Crystal; Space group; Case; observed; Functional; Remark; Result
an O vacancy with added F near the interface of amorphous SiO2 on amorphous InGaZnO4; -; 1.2 Å into the amorphous InGaZnO4 from interface 2; -; HISS; "one site in one model; includes a wider rearrangement of the stack; a lower structure may be missing; not checked against measurements"; "fluorine binding energy (positive when bound, relative to the free atom) for EF at the top of the valence band of amorphous InGaZnO₄ 2.68 eV; energy gain on capture of a free F atom (positive if bound), Fermi level at the centre of the a-InGaZnO₄ gap 4.46 eV"
free-standing (1̄01) slab of monoclinic (P21/c) ZrO₂ with 8 cation layers; -; 3 O removed per 35 Å² of each surface, with 2 F added in place of each; -; r2SCAN+rVV10; not checked against measurements; "E_surf (mean of both faces, relative to the crystal and free HF and H2O at 0 K) -0.97 J m⁻²; excess energy over the bulk monoclinic (P21/c) polymorph and free HF and H₂O molecules at 0 K -267.0 meV per cation; reaction energy relative to the bare film per O replaced by 2 F, consuming HF and releasing H₂O (negative if favorable) -1.930 eV; magnitude of the vacuum potential step across the slab 0.00 eV; change in ionization potential relative to the bare film (from the bulk VBM, averaged over both surfaces) 1.70 eV"
wz-GaN:Mg,Si with 16.7% Mg and 16.7% Si as percentages of all cation sites; -; unstressed single-domain crystal, disorder represented by a single Ga₃₂Mg₈Si₈N₄₈ quasirandom cell; -; DFT-r2SCAN; not checked against measurements; "second-order elastic constant C11 341 GPa; second-order elastic constant C12 126 GPa; second-order elastic constant C13 95 GPa; second-order elastic constant C33 356 GPa; second-order elastic constant C44 95 GPa"
gaseous BMe2(AsH3); -; name: (arsine)dimethylboron; -; ωB97X-D3(BJ); the neutral has a lower form; "stockholder (Hirshfeld) charge on B -0.01 e; charge per CH3 ligand (Hirshfeld) -0.11 e; Hirshfeld charge on the arsine ligand 0.23 e; Hirshfeld spin population ρ_spin(B) 0.44; Hirshfeld spin density on each methyl ligand 0.08; Hirshfeld spin population on the arsine ligand 0.39"
tricarbonyl(2,3-dimethylbutadiene)ruthenium adsorbed on Co(0001), with a full layer of H in fcc hollows; -; associative (non-dissociative) adsorption at 1.19 nm⁻²; -; r2SCAN+rVV10; -; "nearest nonbonded approach of adsorbate H to surface Co 2.95 Å; largest change in Ru–C bond distance upon adsorption 0.011 Å"
Si₂H₆* → SiH₃SiH₂* + H* on Mo-precovered, Si-terminated tetragonal MoSi₂(112) (19.4 Mo/nm²); -; A = 1.24 nm²; -; harmonic transition-state theory on r2SCAN+rVV10//rev-vdW-DF2; "the same calculation in rev-vdW-DF2 missed its lab check on clean surfaces' barriers; the surface itself rearranges; the layer rearranges into a lower form than its reference; only an estimate, as no saddle converged"; log10 of the reactive sticking coefficient at 300 °C 0.0
N_O in a-In₂O₃; -; at the oxygen site with four indium nearest neighbours at 2.12, 2.15, 2.17 and 2.47 Å prior to defect formation; -; DFT-HSE06; "a learned potential made the glass; not checked against measurements, and a related check on crystals missed; a single hole may be bound too weakly; one site in one model; includes a lasting rearrangement of the glass"; effective electron–electron correlation energy U -0.59 eV
charge-compensated Gd/Ti co-doped polar orthorhombic HfO₂ (Pca2_1) with Gd on 12.5% and Ti on 6.25% of cation sites and vacancies on 3.12% of O sites; -; zero external stress, single Hf₂₆Gd₄Ti₂O₆₂ SQS cell, concerted ferroelectric switching by O migration across the cation layers via Pbcm; -; r2SCAN+rVV10; "this method missed its lab check; the polar phase is strongly distorted; real films switch at far lower fields"; "intrinsic coercive field from the maximum slope of the switching path, forward 16.6 MV/cm; ideal coercive field from the steepest point of the switching energy profile, backward 26.8 MV/cm"
Au (gold); Fm3̄m, #225; tensile axis ∥ [100], all other σij = 0; -; RPBE; past the first instability in r2SCAN; "Cauchy stress at 25% tensile strain 9.83 GPa; Cauchy stress at 27.5% tensile strain 10.0 GPa; Cauchy stress at 30% tensile strain 10.1 GPa; Cauchy stress at 32.5% tensile strain 9.89 GPa; Cauchy stress at 35% tensile strain 9.54 GPa"
ring-C6 adsorbed on Ir(211); -; ring-C6: a ring of bare carbon atoms; -; RPBE//rev-vdW-DF2; the same calculation in rev-vdW-DF2 missed its lab check; E_form using CH₄ gas and H₂ gas as references 12.63 eV
the gas-phase dissociative electron attachment e⁻ + MoCpBr → MoCp⁻ + Br; -; -; -; B2GP-PLYP-D3(BJ)//ωB97X-D3(BJ); not checked against measurements; thermochemical threshold Eth(0 K) 3.97 eV
gas-phase reaction SeH(OEt) → SeH(OH) + C2H4; -; -; -; transition-state theory on ωB97M(2)//PBE0-D3(BJ); not checked against measurements; "log10 of the high-pressure-limit rate constant in s⁻¹ at 200 °C -14.2; log10 of the high-pressure-limit rate constant in s⁻¹ at 300 °C -9.3; log10 of the high-pressure-limit rate constant in s⁻¹ at 400 °C -5.9"
HCl-induced Ge-H cleavage in GeH(GeH₃)₂-H (Ge cluster model, aqueous); -; microsolvated by 3 additional H2O, c(preassociated etchant) = 1 mol/L, direct path without an adduct; -; PBE0-D3(BJ)/SMD//B3LYP-D4; "this method missed its lab check; ωB97M-V's barriers for Ge and SiGe are far above those from measured etch rates"; "largest free energy barrier at 25 °C measured from the reactants or any preceding minimum 112.7 kJ/mol; lg(k/s⁻¹) per bond from Eyring theory at 25 °C and c(preassociated etchant) = 1 mol/L -7.0"
first transition state in the aqueous cleavage of the Si-N bond of Si(NHSiH3)2(OH)-NHSiH3 (a cluster model of silicon nitride) by water (helped by F⁻); -; "3 further explicit waters, etchant at 1 mol/L, associative path; at this point: Si-O forms and H transfer"; -; ωB97M-V/SMD//B3LYP-D4; -; "Si-N Wiberg bond order (bond to the leaving group) 0.73; IAO net charge q(Si) of the central atom 1.74 e; IAO charge q(N) of the leaving atom -1.16 e; Wiberg bond index of the forming Si–O bond 0.21"
Ti₅Si₃ (pentatitanium trisilicide); P6₃/mcm, #193; (101̄1) surface, outer planes as cut: TiSi/Ti/Si/Ti2 at depths of 0.0/0.3/0.4/1.0 Å; Ti5Si3 (P63/mcm): work function 3.71 eV; optB88-vdW//rev-vdW-DF2; not checked against measurements; WF 4.18 eV
loss of one I atom from adsorbed BI₂ to the Cu(111) surface, leaving BI* and I*; -; -; -; optB88-vdW//rev-vdW-DF2; "the same calculation in rev-vdW-DF2 missed its lab check; no saddle, as the path falls straight to the products"; maximum energy along the proposed reaction path, relative to the adsorbed reactant 0.02 eV
the reaction AlH3(N(CH3)3)* → AlH3* + N(CH3)3* on Al/Co-terminated CoAl(110); -; -; -; rev-vdW-DF2; it probably has a faster way to split; "breaking Al-N bond distance at the TS 3.66 Å; transition-state imaginary-mode wavenumber with immobile slab atoms, sign dropped 28 1/cm; net adsorbate charge at the transition state from Bader analysis 0.38 e; ZPVE correction to the forward barrier height -0.10 eV"
CH₃CH₂CHC adsorbed on the N/Ti-terminated TiN(100) surface; -; -; -; rev-vdW-DF2; -; "d(C_ads–N_surf), shortest 1.40 Å; d(C_ads–Ti_surf), shortest 2.11 Å; longest intra-adsorbate C-C bond length 1.53 Å"
zinc-blende SiGe; F4̄3m, #216; point defect Zrᵢ, chemically ordered alloy, most stable configuration on the diffusion path; -; DFT-r2SCAN; "a doubtful electronic state; not checked against measurements"; "lowest principal value of the force dipole tensor at defect charge q = 0 (positive when it dilates the crystal) 8.1 eV; intermediate eigenvalue of the elastic dipole tensor in charge state 0 (positive for lattice expansion) 9.3 eV; P1 in the 0 charge state (elastic dipole principal values ordered P1 ≥ P2 ≥ P3, positive for dilatation of the crystal) 9.3 eV"
scission of CO₂* into CO* and O* on the (011) face of PtSi terminated by Si (axes b < a < c); -; -; -; rev-vdW-DF2; "not checked against measurements; the surface itself rearranges"; ΔE_rxn (species adsorbed separately) 0.21 eV
clean AlN(101̄0) slab; -; "surface Al atom (bonded to 3 N, and to O of the adsorbate; level with the adsorbate-free surface's top heavy atom; Al-N 1.80 to 1.90 Å, Al-adsorbate O 1.86 Å) beside reacted acetic acid (split into C2H3O2 (on Al) and H (on N)), θ = 1.08 nm⁻²"; -; r2SCAN on r2SCAN+rVV10 geometries; other products may be lower; "ground-state partial charge on Al from Bader analysis 2.42 e; net Bader charge of the core-ionized aluminum atom, core-hole charge included 2.75 e"
grain-boundary W in bcc Mo (Σ5 (001) twist); -; sitting substitutionally on Mo positions, solute excess counted as 2.01 solute atoms per nm²; -; DFT-r2SCAN; the solute's site lies off the boundary plane; "closest W-Mo approach 2.69 Å; net Bader charge of the W solute atom -0.16 e; dilation normal to the GB plane relative to the clean GB 0.00 Å"
CaRh₂B₂; Fddd, #70; r²SCAN geometry, a < b < c setting; -; HSE06 + Boltzmann transport with a constant relaxation time; the same calculation in r2SCAN missed its lab check on Hall coefficients for a constant mean free path; "ordinary low-field Hall coefficient RH for B ∥ a at 295 K (negative for electrons) 18.8 ×10⁻¹⁰ m³/C; 295 K ordinary Hall coeff. (low field, B along b, − for electrons, + for holes) 7.47 ×10⁻¹⁰ m³/C; low-field ordinary Hall coeff. (295 K, B ∥ c, n-type negative) -13.0 ×10⁻¹⁰ m³/C; orientationally averaged weak-field ordinary Hall coefficient at 295 K 4.42 ×10⁻¹⁰ m³/C"
NiSi (nickel monosilicide); Pnma, #62; point defect Ag_Si, chemical-potential range limited by precipitation of the pure elements or by vacancies forming spontaneously, without other compounds as competing phases; -; DFT-r2SCAN; not checked against measurements; "dissolution energy of Ag from bulk Ag (Ni-rich) 0.87 eV; dissolution energy of Ag from bulk Ag (Si-rich) 1.82 eV"